compound  symmetry  system  functional  remark  result
beryllium platinum sulfide BePt4S5  I-4m2  temperature: 300  r2SCAN  -  r2SCAN Boltzmann-transport lattice thermal conductivity κ_l along the best-conducting direction at 300 K 59.19 W/(m·K); direction-averaged phonon thermal conductivity of the isotopically pure crystal at 300 K from the Boltzmann transport equation with r2SCAN 49.17 W/(m·K); 4-phonon to total scattering rate ratio for heat-carrying modes (phonon BTE, r2SCAN, 300 K) 8.0 %; phonon mean free path at which the normalized cumulative κ_L reaches 0.5 (BTE with r2SCAN, T = 300 K) 157.5 nm; lattice contribution to the thermal conductivity along a at 300 K (Boltzmann transport, r2SCAN functional) 59.19 W/(m·K); phonon thermal conductivity along b at 300 K from r²SCAN Boltzmann transport calculations 59.19 W/(m·K)
RbLi6SbO6  R-3m  -  r2SCAN  -  r2SCAN Boltzmann-transport lattice thermal conductivity κ_l along the best-conducting direction at 300 K 9.70 W/(m·K)
lithium titanium cobalt silicide LiTiCoSi  F-43m  temperature: 300  r2SCAN  -  r2SCAN Boltzmann-transport lattice thermal conductivity κ_l along the best-conducting direction at 300 K 32.65 W/(m·K); direction-averaged phonon thermal conductivity of the isotopically pure crystal at 300 K from the Boltzmann transport equation with r2SCAN 33.60 W/(m·K); 4-phonon to total scattering rate ratio for heat-carrying modes (phonon BTE, r2SCAN, 300 K) 5.0 %; phonon mean free path at which the normalized cumulative κ_L reaches 0.5 (BTE with r2SCAN, T = 300 K) 53.1 nm; lattice contribution to the thermal conductivity along a at 300 K (Boltzmann transport, r2SCAN functional) 32.65 W/(m·K); phonon thermal conductivity along b at 300 K from r²SCAN Boltzmann transport calculations 32.65 W/(m·K)
BeWN2  R3m  temperature: 300  r2SCAN  -  r2SCAN Boltzmann-transport lattice thermal conductivity κ_l along the best-conducting direction at 300 K 53.10 W/(m·K); direction-averaged phonon thermal conductivity of the isotopically pure crystal at 300 K from the Boltzmann transport equation with r2SCAN 49.15 W/(m·K); 4-phonon to total scattering rate ratio for heat-carrying modes (phonon BTE, r2SCAN, 300 K) 2.9 %; phonon mean free path at which the normalized cumulative κ_L reaches 0.5 (BTE with r2SCAN, T = 300 K) 93.8 nm; lattice contribution to the thermal conductivity along a at 300 K (Boltzmann transport, r2SCAN functional) 53.10 W/(m·K); phonon thermal conductivity along b at 300 K from r²SCAN Boltzmann transport calculations 53.10 W/(m·K)
AlSiP  Pmn21  -  r2SCAN+rVV10  -  r2SCAN Boltzmann-transport lattice thermal conductivity κ_l along the best-conducting direction at 300 K 86.64 W/(m·K)
Tl3AsO4  P63  temperature: 300  r2SCAN  -  r2SCAN Boltzmann-transport lattice thermal conductivity κ_l along the best-conducting direction at 300 K 0.97 W/(m·K); direction-averaged phonon thermal conductivity of the isotopically pure crystal at 300 K from the Boltzmann transport equation with r2SCAN 0.62 W/(m·K); 4-phonon to total scattering rate ratio for heat-carrying modes (phonon BTE, r2SCAN, 300 K) 29.8 %; phonon mean free path at which the normalized cumulative κ_L reaches 0.5 (BTE with r2SCAN, T = 300 K) 12.8 nm; lattice contribution to the thermal conductivity along a at 300 K (Boltzmann transport, r2SCAN functional) 0.45 W/(m·K); phonon thermal conductivity along b at 300 K from r²SCAN Boltzmann transport calculations 0.45 W/(m·K)
Sr4SnBi4 intermetallic  P-43n  temperature: 300  r2SCAN+rVV10  -  r2SCAN Boltzmann-transport lattice thermal conductivity κ_l along the best-conducting direction at 300 K 0.57 W/(m·K); direction-averaged phonon thermal conductivity of the isotopically pure crystal at 300 K from the Boltzmann transport equation with r2SCAN 0.57 W/(m·K); 4-phonon to total scattering rate ratio for heat-carrying modes (phonon BTE, r2SCAN, 300 K) 5.8 %; phonon mean free path at which the normalized cumulative κ_L reaches 0.5 (BTE with r2SCAN, T = 300 K) 50.9 nm; lattice contribution to the thermal conductivity along a at 300 K (Boltzmann transport, r2SCAN functional) 0.57 W/(m·K); phonon thermal conductivity along b at 300 K from r²SCAN Boltzmann transport calculations 0.57 W/(m·K)
MnCN2  R-3m  temperature: 300  r2SCAN  without scattering by spins  r2SCAN Boltzmann-transport lattice thermal conductivity κ_l along the best-conducting direction at 300 K 11.40 W/(m·K); direction-averaged phonon thermal conductivity of the isotopically pure crystal at 300 K from the Boltzmann transport equation with r2SCAN 9.36 W/(m·K); lattice contribution to the thermal conductivity along a at 300 K (Boltzmann transport, r2SCAN functional) 8.34 W/(m·K); phonon thermal conductivity along b at 300 K from r²SCAN Boltzmann transport calculations 8.34 W/(m·K); lattice thermal conductivity κ_L in the c direction at 300 K from the phonon BTE with the r2SCAN functional 11.40 W/(m·K)
Co4Sn6Te3S3  R-3  temperature: 300  r2SCAN  -  r2SCAN Boltzmann-transport lattice thermal conductivity κ_l along the best-conducting direction at 300 K 1.31 W/(m·K); direction-averaged phonon thermal conductivity of the isotopically pure crystal at 300 K from the Boltzmann transport equation with r2SCAN 1.32 W/(m·K); 4-phonon to total scattering rate ratio for heat-carrying modes (phonon BTE, r2SCAN, 300 K) 18.0 %; phonon mean free path at which the normalized cumulative κ_L reaches 0.5 (BTE with r2SCAN, T = 300 K) 26.4 nm; lattice contribution to the thermal conductivity along a at 300 K (Boltzmann transport, r2SCAN functional) 1.29 W/(m·K); phonon thermal conductivity along b at 300 K from r²SCAN Boltzmann transport calculations 1.29 W/(m·K)
barium silver phosphide Ba8AgP5  P21/m  -  r2SCAN+rVV10  -  r2SCAN Boltzmann-transport lattice thermal conductivity κ_l along the best-conducting direction at 300 K 0.95 W/(m·K)
aluminum bismuth antimonide Al2BiSb  I-42d  -  r2SCAN+rVV10  -  r2SCAN Boltzmann-transport lattice thermal conductivity κ_l along the best-conducting direction at 300 K 19.00 W/(m·K); κ_L enhancement of the isotopically pure crystal over natural abundance at 300 K in r2SCAN with van der Waals interactions 0.6 %
ZnAlAsSe  Pmm2  temperature: 300  r2SCAN+rVV10  -  r2SCAN Boltzmann-transport lattice thermal conductivity κ_l along the best-conducting direction at 300 K 20.02 W/(m·K); direction-averaged phonon thermal conductivity of the isotopically pure crystal at 300 K from the Boltzmann transport equation with r2SCAN 17.25 W/(m·K); 4-phonon to total scattering rate ratio for heat-carrying modes (phonon BTE, r2SCAN, 300 K) 11.9 %; phonon mean free path at which the normalized cumulative κ_L reaches 0.5 (BTE with r2SCAN, T = 300 K) 173.5 nm; lattice contribution to the thermal conductivity along a at 300 K (Boltzmann transport, r2SCAN functional) 15.64 W/(m·K); phonon thermal conductivity along b at 300 K from r²SCAN Boltzmann transport calculations 20.02 W/(m·K)
K3Ba4AgZr4Nb4O24  P-43m  temperature: 300  r2SCAN  -  r2SCAN Boltzmann-transport lattice thermal conductivity κ_l along the best-conducting direction at 300 K 3.90 W/(m·K); direction-averaged phonon thermal conductivity of the isotopically pure crystal at 300 K from the Boltzmann transport equation with r2SCAN 3.94 W/(m·K); 4-phonon to total scattering rate ratio for heat-carrying modes (phonon BTE, r2SCAN, 300 K) 16.6 %; phonon mean free path at which the normalized cumulative κ_L reaches 0.5 (BTE with r2SCAN, T = 300 K) 3.8 nm; lattice contribution to the thermal conductivity along a at 300 K (Boltzmann transport, r2SCAN functional) 3.90 W/(m·K); phonon thermal conductivity along b at 300 K from r²SCAN Boltzmann transport calculations 3.90 W/(m·K)
zirconium tungsten nitride ZrW2N4  Pbcn  temperature: 300  r2SCAN  -  r2SCAN Boltzmann-transport lattice thermal conductivity κ_l along the best-conducting direction at 300 K 37.09 W/(m·K); direction-averaged phonon thermal conductivity of the isotopically pure crystal at 300 K from the Boltzmann transport equation with r2SCAN 29.03 W/(m·K); 4-phonon to total scattering rate ratio for heat-carrying modes (phonon BTE, r2SCAN, 300 K) 4.1 %; phonon mean free path at which the normalized cumulative κ_L reaches 0.5 (BTE with r2SCAN, T = 300 K) 68.7 nm; lattice contribution to the thermal conductivity along a at 300 K (Boltzmann transport, r2SCAN functional) 10.12 W/(m·K); phonon thermal conductivity along b at 300 K from r²SCAN Boltzmann transport calculations 31.01 W/(m·K)
Cs2K4Pd3C6  P31m  -  r2SCAN  -  r2SCAN Boltzmann-transport lattice thermal conductivity κ_l along the best-conducting direction at 300 K 6.89 W/(m·K)
Cs2HgZn2SiTe6  C2/c  temperature: 300  r2SCAN+rVV10  -  r2SCAN Boltzmann-transport lattice thermal conductivity κ_l along the best-conducting direction at 300 K 0.47 W/(m·K); direction-averaged phonon thermal conductivity of the isotopically pure crystal at 300 K from the Boltzmann transport equation with r2SCAN 0.39 W/(m·K); 4-phonon to total scattering rate ratio for heat-carrying modes (phonon BTE, r2SCAN, 300 K) 15.9 %; phonon mean free path at which the normalized cumulative κ_L reaches 0.5 (BTE with r2SCAN, T = 300 K) 21.8 nm; lattice contribution to the thermal conductivity along a at 300 K (Boltzmann transport, r2SCAN functional) 0.42 W/(m·K); phonon thermal conductivity along b at 300 K from r²SCAN Boltzmann transport calculations 0.47 W/(m·K)